Calculated properties

Crystal, Space group, Method, Volume [Å³ per atom]
SnTeS4, #10, rev-vdW-DF2, 23.8